First-principles data

formula & symmetry & case & theory & result \\
\hline
TaIrSi & P21/m & - & r2SCAN & σ_abs/V for a small spherical nanoparticle in water at λ = 400–700 nm 9.8 μm²/μm³; σ_abs/V for a small spherical nanoparticle in water at λ = 700–1350 nm 3.1 μm²/μm³ \\
Ca2Cu3P4 & Ibam & - & r2SCAN & unscreened Drude ħω_p 3.34 eV; smallest principal Drude plasma energy ħω_p 3.02 eV; energy of the lowest plasmon mode 16.04 eV; percentage of solar radiation absorbed by an opaque slab 61 %; visible transmittance T_vis at a film thickness of 10 nm 36 %; spectral width of the indefinite-permittivity range 0.00 eV \\
ScHf4Al & C2/m & - & r2SCAN & atomic volume 21.2 Å³ per atom \\
BaCoO2Cl & Cmcm & - & r²SCAN+U & EFG Vzz (Ba) -1.05 ×10²¹ V/m²; Ba quadrupolar asymmetry parameter ηQ 0.92; Ba quadrupolar coupling magnitude 5.96 MHz; frequency of the uppermost Ba NQR line 3.38 MHz; EFG Vzz (Co) 14.9 ×10²¹ V/m²; Co quadrupolar asymmetry parameter ηQ 0.14 \\
PbMgO3 & R3c & - & r2SCAN & E_above_hull 0.0 meV per atom; energy of cohesion 4.40 eV per atom; theoretical density 7.70 g/cm3; formation energy with SOC -1.743 eV per atom \\
LaIr3Pd2 & P6/mmm & 193Ir Mössbauer effect & r2SCAN & Ir Mössbauer shift δ (w.r.t. Ir metal) 1.01 mm/s \\
Nb2Co3B2 & C2/m & - & r2SCAN & average Bader charge of Nb 1.30 e; average Bader charge of Co -0.28 e; average Bader charge of B -0.88 e \\
LaPdBN & P4/nmm & - & r2SCAN & B quadrupolar coupling magnitude 2.09 MHz; frequency of the uppermost B NQR line 1.04 MHz; EFG Vzz (N) -2.62 ×10²¹ V/m²; N quadrupolar asymmetry parameter ηQ 0.00; N quadrupolar coupling magnitude 1.30 MHz; frequency of the uppermost N NQR line 0.972 MHz \\
Pd3Au2Bi2 & C2/m & - & r2SCAN & σ_abs/V for a small spherical nanoparticle in water at λ = 400–700 nm 14 μm²/μm³; σ_abs/V for a small spherical nanoparticle in water at λ = 700–1350 nm 4.4 μm²/μm³ \\
CuOF2 & C2/m & - & r²SCAN+rVV10 & mdh* 12 m_0; 300 K effective density of valence-band states NV 1.1e+21 cm⁻³; energy separation to the next valence band of the same spin 0.13 eV \\
CaZrZn2 & P4/mmm & - & r2SCAN & shear modulus G 37.9 GPa; Young's modulus 95.4 GPa; Poisson's ratio ν 0.26; theoretical density 5.20 g/cm3; modulus of hydrostatic compression 66.2 GPa; universal elastic anisotropy index 0.91 \\
YCoB4 & Pbam & - & r2SCAN & density of states at the Fermi energy 0.065 per eV per atom \\
C8H12N2O2 & P21/c & - & r²SCAN+rVV10 & EFG Vzz (O) 25.1 ×10²¹ V/m²; O quadrupolar asymmetry parameter ηQ 0.62; O quadrupolar coupling magnitude 15.5 MHz; frequency of the uppermost O NQR line 4.37 MHz; EFG Vzz (N) 3.63 ×10²¹ V/m²; N quadrupolar asymmetry parameter ηQ 0.57 \\
MgZn3Ga & P21/m & - & r2SCAN & C46 -23.1 GPa \\
Pd9Pt2Zn & P4/mmm & - & r2SCAN & magnetisation μ0M 0.19 T; DOS spin polarization at EF -31 % \\
Ca8Pd2Bi & C2/m & - & r2SCAN & reflectance at 450 nm 42 %; reflectance at 550 nm 45 %; reflectance at 633 nm 58 %; reflectance at 650 nm 59 % \\